compound, space group, system, method, remark, result
m-ZrO2, -, "V_O, charge -1, spin 1/2, on the O site with 4 Zr at a mean 2.21 Å, about C1 symmetry, nucleus: Zr with 6 O at 2.07 to 2.26 Å, 3.43 Å from the atom with the most spin", HSE, not checked against measurements, quadrupole coupling eQVzz/h of ⁹¹Zr -33.8 MHz; field-gradient asymmetry η 0.19
HfZrO4, Pc, "V_O–V_O, polar orthorhombic phase, Hf and Zr in alternate (001) planes, charge +1, spin 1/2, on the O site with 1 Hf and 2 Zr at a mean 2.11 Å and the O site with 2 Hf and 2 Zr at a mean 2.19 Å, about C1 symmetry, nucleus: Zr with 5 O at 2.03 to 2.29 Å, 3.93 Å from the atom with the most spin", r2SCAN on HSE06 geometries, -, quadrupole coupling eQVzz/h of ⁹¹Zr -33.9 MHz; net spin on the atom (in its Voronoi cell) 0.145 electrons